Sr<sub>3</sub>In<sub>2</sub>Ge<sub>2</sub> in Immm
functional: r2SCAN
real permittivity ε′ at 633 nm: 9.7
imaginary permittivity ε″ at 633 nm: 14

Y3Ag3Zn2 in P-62m
functional: r2SCAN
wavelength of the dip in R(λ): 650 nm
reflectance at the dip minimum: 50 %

C<sub>14</sub>H<sub>28</sub>CoN<sub>2</sub>O<sub>12</sub> in P-1
functional: r²SCAN+U+rVV10
effective mass of electrons: 9.20 m₀

Ba<sub>3</sub>GaS<sub>4</sub>Cl in Pnma
functional: r²SCAN+rVV10
VBM-referenced center of mass of the occupied S 3p partial DOS: -1.32 eV
3p-projected electron count per Cl site in the occupied bands: 5.8
VBM-referenced center of mass of the occupied Cl 3p partial DOS: -3.04 eV